compound  system  method  remark  ionisation energy (vertical) [eV]  adiabatic ionization potential [eV]  vertical electron affinity [eV]  adiabatic electron affinity EA_ad [eV]  first VDE of the corresponding monoanion [eV]
gaseous TaCl(OMe)  name: chloro(methoxo)tantalum  CCSD(T)//ωB97X-D3(BJ)  not checked against measurements; a ground state's spin is unsure  7.43  7.27  0.84  0.92  1.21